Al$_{2}$O$_{3}$(0001) (α phase, clean surface), surface O atom (bonded to 3 Al, and to W of the adsorbate; 0.1 Å below the adsorbate-free surface's top heavy atom) beside intact adsorbed W(NtBu)2(NMe2)2, θ = 0.73 nm⁻² by PBEsol ΔSCF on r2SCAN+rVV10 geometries (remark: its lab check passed, but had no case like this) -> core-level O 1s binding energy (from the vacuum level of the adsorbate-free surface, calibrated to one measured line) 535.40 eV, core-level O 1s binding-energy shift (relative to the substrate's own line) -0.06 eV
α-cristobalite SiO2(101) with 4.9 single silanols per nm², surface O atom (bonded to H and Si, and to Ru of the adsorbate; 0.1 Å above the adsorbate-free surface's top heavy atom) beside the adsorbed product of the step O-Ru(C5H5)* + N2H4 → O-Ru(NHNH2)* + CpH (earlier: RuCp2 binds at O-H and loses Cp as CpH), coverage 0.61 per nm² by r2SCAN ΔSCF on r2SCAN+rVV10 geometries (remark: its lab check passed, but had no case like this; the product may have lower forms) -> core-level O 1s binding energy (from the vacuum level of the adsorbate-free surface, calibrated to one measured line) 539.76 eV, core-level O 1s binding-energy shift (relative to the substrate's own line) 1.78 eV, initial-state part of the O 1s shift (relative to the substrate's own line) 1.55 eV, final-state (screening) part of the O 1s shift (relative to the substrate's own line) 0.23 eV
($\bar{1}$11)-oriented monoclinic HfO$_{2}$ after surface hydroxylation (2.3 × 10¹⁴ terminal and 2.3 × 10¹⁴ bridging OH groups/cm²), surface O atom (bonded to Hf, and to C of the adsorbate; level with the adsorbate-free surface's top heavy atom) beside intact adsorbed acetylacetone (enol), θ = 0.76 nm⁻² by HSE06 ΔSCF on r2SCAN+rVV10 geometries (remark: its lab check passed, but had no case like this; at best metastable, as a reacted form is lower; a bond of the surface opens) -> core-level O 1s binding energy (from the vacuum level of the adsorbate-free surface, calibrated to one measured line) 535.78 eV, core-level O 1s binding-energy shift (relative to the substrate's own line) 0.58 eV